[HISS+SOC] In7N3Sb4 [R3, rhombohedral], at 6 GPa (remark: doubtful): calculated band gap Eg = 0.55 eV
[DFT-PBEsol] ordered Ga0.5Al0.5P0.5As0.5 [R3m, rhombohedral]: atomic volume = 21.5 Å3/atom
[DFT-PBEsol] MgCd2STe2 [C2, monoclinic]: atomic volume = 27.0 Å3/atom
[DFT-r2SCAN] Mn2RuC6N6 [P-31m, trigonal] (remark: not the ground state): atomic volume = 14.2 Å3/atom
[MACE-MPA-0 (machine-learned potential)] Ba2Sr2CuPdO4Se2 [I-4m2, tetragonal]: atomic volume = 20.0 Å3/atom
[DFT-r2SCAN] indium monosulfide [Pnnm, orthorhombic]: lowest optical phonon frequency at Γ (imaginary shown as negative) = 41.43 cm^-1, average electronic part of the relative permittivity = 7.828, direction-averaged n(0) = 2.798
[DFT-r2SCAN] ordered Mg0.75Zn0.25O [Pm-3m, cubic], -3% uniaxial strain along [111]: cell parameter a = 4.194 angstrom, density ρ = 4.557 g/cm^3, avg. NN distance rNN = 2.097 angstrom, shortest Zn–neighbor distance in the first coordination shell = 2.097 angstrom, d_max from Zn to its first coordination shell = 2.097 angstrom, mean transverse strain ε_trans = 0.617 %
[DFT-PBEsol] ordered Mg0.5Cd0.25Hg0.25S0.5Se0.5 [Pmm2, orthorhombic]: me* = 0.14 m_e
[DFT-PBEsol] Cs3AuBr2 [I4/mmm, tetragonal]: calculated band gap Eg = 2.70 eV
[GFN1-xTB (tight binding)] ordered AlP0.25As0.75 [P-4m2, tetragonal] (remark: without LO-TO splitting): highest phonon wavenumber at q = 0 (without LO–TO splitting) = 409 cm^-1
[HSEsol] W2GaC [Cm, monoclinic]: DOS within ~0.4 eV of EF = 0.422 states/eV per atom
[DFT (LDA)] ordered Na2Se0.75S0.25 [Pm-3m, cubic] (remark: doubtful: it includes the strain energy of another functional's geometry): mixing energy relative to Na2S and Na2Se in the Fm-3m structure = 2.908 meV atom⁻¹
[DFT (LDA)] HfZrNbN3 [P63mc]: DOS within ~0.4 eV of EF = 0.241 states/eV per atom
[DFT-PBEsol] Ni8AgAu [P2/m, monoclinic]: atomic volume = 11.9 Å3/atom
[DFT (LDA)] ZrCo4Sn [F-43m, cubic]: total magnetic moment per atom = 0.63 Bohr magnetons per atom
[SOGGA11-X] SrHfO3 [R-3c]: calculated band gap Eg = 7.89 eV; vs experiment: SrHfO3 (cubic perovskite, Pm-3m): band gap 6.1 eV
[MS0] mercury telluride [P4_2/mnm, tetragonal]: heat of formation = -0.21 eV atom⁻¹; vs experiment: HgTe (cubic, F-43m): formation enthalpy -32.2 kJ/mol (298 K)
[DFT-r2SCAN] Sc3Ir2In3 [P-62m, hexagonal]: DOS within ~0.2 eV of EF = 0.579 states/eV per atom
[r2SCAN+D3(BJ)+SOC] Sc2GeSe [R-3m]: atomic volume = 20.5 Å3/atom
[DFT-r2SCAN] ordered CdS0.25Se0.75 [R3m, rhombohedral] (remark: without LO-TO splitting): highest phonon wavenumber at q = 0 (without LO–TO splitting) = 274 cm^-1
[DFT-HSE06] Y2BiO2 [I4/mmm]: DOS within ~0.4 eV of EF = 0.103 states/eV per atom
[DFT-PBEsol] Ba2IrPtO6 [Fm-3m, cubic] (remark: not the ground state): B0 = 151 GPa
[r2SCAN+rVV10] PoCl [C2/m], +1.5% biaxial strain in the (001) plane: strain energy = 2.645 meV atom⁻¹, mean in-plane stress σ∥ (positive = tensile) = 0.873 GPa
[DFT (LDA)] Sr2CaO3 [P-3m1]: atomic volume = 15.2 Å3/atom